Within hybrid DFT (HSE06), Pt2Al3 [P-3m1] (+2.25% shear strain between [0001] and [1-100]) is found to have a calculated VBM–CBM gap of 0.00 eV.
Hf$_5$Fe$_4$Au [P4/mmm, tetragonal] was studied in hybrid DFT (HSE06), where its calculated VBM–CBM gap equals 0.00 eV.
Within hybrid DFT (HSE06), CrPtF6 [P-1] (no spin) (remark: doubtful) is found to have a calculated VBM–CBM gap of 1.81 eV.
1T-NbSe2 [P-3m1] (-1.2% uniaxial strain along [11-20]) was studied in GFN1-xTB (tight binding), where its calculated VBM–CBM gap equals 0.00 eV. Experiment gives unstrained NbSe2 (2H, P63/mmc) a band gap of 0 eV (a metal, no gap).